DFT-HSE06 predicts that a V_N–F complex near the pseudomorphic Al0.25Ga0.75N/GaN(0001) interface (1.0 Å into the Al0.25Ga0.75N from interface 1, the Ga face, (0001), of GaN against Al0.25Ga0.75N) (remark: one site in one model; not checked against measurements) has a binding energy (positive if bound) relative to interstitial F 4.5 Å into the Al0.25Ga0.75N (Fermi level at the VBM of GaN) of 6.80 eV, a binding energy (positive if bound) relative to interstitial F 4.5 Å into the Al0.25Ga0.75N (Fermi level at mid-gap of GaN) of 4.53 eV and a binding energy (positive if bound) relative to interstitial F 4.5 Å into the Al0.25Ga0.75N (Fermi level at the CBM of GaN) of 2.17 eV.